A slab cut parallel to the (11-20) plane of francium lutetium selenide (FrLuSe₂) (around 8 Å in thickness, indices relative to the ordered structure's axes, outermost Fr exchanged for Tl) was studied in HSE06, where its calculated band gap equals 2.3 eV.